First-principles data

| Compound | System | Functional | Remark | Result |
|---|---|---|---|---|
| CoH(PF3)4* dissociation to CoH(PF3)3* and PF3* on the Si-terminated CoSi2(111) surface at a precoverage of 6.1 Co nm⁻² | 1.49 nm² surface supercell | rev-vdW-DF2 | this method missed its lab check on clean surfaces' barriers; the program warned about an electronic state; no saddle, as the path falls straight to the products; further bonds break past the saddle; the top lies below the separated reactants or products | highest energy on the proposed pathway, relative to the vapor-phase reactant -1.01 eV |
| atomic H adsorbed on Al-terminated Al3Ta(110) precovered with 6.5 I per nm² | 1.4 nm² cell | rev-vdW-DF2 | the surface itself rearranges; the layer rearranges into a lower form than its reference | smallest bond length between H of the adsorbate and Ta of the surface 1.84 Å; smallest bond length between H of the adsorbate and Al of the surface 1.97 Å |
| amorphous In-Zn oxide (In:Zn = 1:2) | O atom (bonded to 2 In and 2 Zn; 3.35 Å from the defect) at an O vacancy (charge 0; the missing O was bonded to 2 In and 2 Zn; nearest metals In at 1.5 Å, Zn at 1.9 Å, Zn at 2.4 Å, In at 2.5 Å and Zn at 2.9 Å) | r2SCAN | not checked against measurements; a learned potential made the glass; includes a lasting rearrangement of the glass; with the core hole its sign may differ | initial-state O 1s core-level shift (CLS) from the mean O binding energy in the defect-free film 0.10 eV; initial-state O 1s core-level binding energy shift relative to the same atom in the defect-free structure 0.14 eV |
| low quartz (SiO2) | Al incorporated on the Si sublattice complexed with Zr incorporated on the Si sublattice (Al_{Si}–Zr_{Si}), charge 0, spin 1/2, about C1 symmetry, nucleus: Al with 4 O at 1.69 to 1.80 Å, part of the defect, 1.8 Å from the atom with the most spin | HSE06 | HSE06, which gave the structure, may spread the hole too far; the isotropic part lacks core polarization | ²⁷Al isotropic hyperfine coupling constant -27.8 MHz; axial part b of the aluminum-27 hyperfine interaction (A∥ = A_iso + 2b) 0.77 MHz |
| layered hexagonal GaN alloyed with Li and P (8.33% and 8.33% of the cation sublattice, respectively), flat layers imposed | relaxed lattice parameters and positions (zero stress), one Ga40Li4P4N48 SQS, no configurational averaging | LDA | not checked against measurements | E − E_wz 344.2 meV per formula unit |
| adsorbed Co monomer on N-modified Cu(111) (¼ ML N) | - | r2SCAN+rVV10 | the adatom is metastable, as it's lower once it enters or rearranges the surface; functionals disagree on its spin; the added element's arrangement is assumed | adatom–N bond length (shortest) at the most stable site 1.79 Å; vertical distance above the outermost atom of the clean surface, at the minimum-energy site 0.75 Å; Bader charge in the ground-state adsorption site 0.89 e; size of the adatom's Hirshfeld spin moment at its lowest-energy binding site 2.18 μ_B |
| homogeneous gas-phase protolytic reaction between Ta(CH3)3Cl2 and HCl producing Ta(CH3)2Cl3 and CH4 | - | ωB97M-V//ωB97X-D3(BJ) | - | Eckart-barrier tunneling enhancement factor at the highest saddle point at 100 °C 1.2; Eckart-barrier tunneling enhancement factor at the highest saddle point at 200 °C 1.1; Eckart-barrier tunneling enhancement factor at the highest saddle point at 300 °C 1.1; Eckart-barrier tunneling enhancement factor at the highest saddle point at 400 °C 1.1 |
| amorphous In-Zn oxide (In:Zn = 1:5) | H atom (of a hydroxyl; nearest O at 0.967 and 2.48 Å; its O has Zn at 1.99 Å (which has 5 O), Zn at 2.03 Å (4 O), Zn at 2.15 Å (5 O)) at interstitial H (charge +1; as a hydroxyl; nearest metals Zn at 2.2 Å, Zn at 2.3 Å, Zn at 2.5 Å, Zn at 2.8 Å and Zn at 2.9 Å) | HSE06 on r2SCAN geometries | such values missed their lab check, which had only other elements; a learned potential made the glass | nuclear quadrupole coupling constant C_Q of ²H 0.310 MHz; electric field gradient asymmetry parameter 0.02 |
| In-As bond breaking by acid hydrolysis (H3O⁺, aqueous) in the InCl2(H2O)-AsH2 cluster model of InAs | reactants plus 3 explicit H2O, etchant conc. 1 M, hydrolysis route | ωB97M-V/SMD//B3LYP-D4 | this method missed its lab check; includes the metal's uptake of water; the metal may hold too few waters | electronic energy of the first transition state relative to the separated reactants (2 H transfers) 13.9 kJ/mol |
| amorphous InGaZnO4 with 6.9 OH/nm² | band of the bend of OH bonded to Ga and In (the 5th highest in wavenumber of 5 such; one mode per cell) at the reacting site after the step O-SiH2(NEt2)* + H2O → O-SiH2(OH)* + HNEt2 (earlier: SiH2(NEt2)2 binds at O-H and loses NEt2 as HNEt2), 1.2 nm² supercell | r2SCAN+rVV10 | not checked against measurements; one small patch, and a learned potential made the glass; the product may have lower forms | I_IR per cell (E ⊥ surface) 17 km/mol |
| ZrO2 in the polar orthorhombic Pca2_1 phase | (101) film, -1% biaxial strain, homogeneous switching via the tetragonal phase | LDA | the same calculation in r2SCAN+rVV10 missed its lab check; real films switch at far lower fields | intrinsic E_c from the steepest slope of the path (forward) 11.3 MV/cm; intrinsic coercive field for backward switching, from the steepest slope of the energy path 11.3 MV/cm |
| monoclinic HfO2(-111) hydroxylated to 2.3 bridged and 2.3 terminal OH groups/nm² | Cl atom (in Cl3HMoO; bonded to Mo, and to Hf of the surface; one of 2 alike) of the adsorbed product of the step O-MoCl4* + H2O → O-MoCl3(OH)* + HCl (earlier: MoCl5 binds at O-H and loses Cl as HCl), θ = 0.76 nm⁻² | r2SCAN on r2SCAN+rVV10 geometries | the product may have lower forms | ground-state q_Bader(Cl) -0.66 e; Bader charge of Cl with the core hole (hole charge included) 0.01 e; core-hole-induced increase in the adsorbate's Bader electron count (overestimates CT) 0.20; spread of the Cl 2p3/2 initial-state shifts across like atoms (highest minus lowest) 0.20 eV |
| a-In-Ga-O (cation ratio In:Ga = 1:2) | Ga atom (neighbours O at 1.81, 1.83, 1.83 and 1.85 Å; nearest metal Ga at 2.99 Å; 2.44 Å from the defect) at interstitial H (charge +1; as a hydroxyl; nearest metals Ga at 2.4 Å, In at 2.6 Å, In at 2.7 Å, In at 3.0 Å and Ga at 3.1 Å) | r2SCAN ΔSCF | not checked against measurements; a learned potential made the glass; without the cell's charged background, about 0.2 eV higher per unit of positive charge | Ga 2p XPS binding energy shift vs. the mean over Ga atoms in the defect-free film 0.63 eV |
| acid-mediated (H3O⁺) hydrolytic rupture of the Ge–O bond in the oxidized-SiGe model compound Ge(OH)3-OSiH3 in water | microsolvated with 1 extra H2O, 1 mol·L⁻¹ etchant, associative (via adduct) | ωB97M-V/SMD//B3LYP-D4 | this method missed its lab check; with so few waters the barrier may be far off | Δ‡G at 25 °C (greatest increase from the reactants or any preceding local minimum) 57.8 kJ/mol; log10(k_Eyring/s⁻¹) per bond at 25 °C with 1 mol/L etchant 2.7; log10 k_Eyring (second order, per bond, k in L mol⁻¹ s⁻¹, dilute limit, 25 °C) 2.7 |
| gaseous SnMeF3 | name: trifluoro(methyl)tin | binary-encounter-Bethe (BEB) theory on Hartree-Fock orbitals with an ωB97M-V threshold | this method missed its lab check | maximum total EI cross section 8.06 Å² |
| O vacancy near the interface of SiO2 on polar Al0.25Ga0.75N surfaces | Al0.25Ga0.75N(0001) metal face/a-SiO2 interface 1, 1.4 Å into the SiO2, mixed site with 1 Ga and 2 Si bonds | HSE06 | one site in one model | total spin magnetization in charge state -1 1 μ_B; closest Si···Ga approach across the vacancy at charge state -1 3.70 Å; Hirshfeld spin moment of the Ga atom carrying the most spin, charge state -1 0.54 μ_B |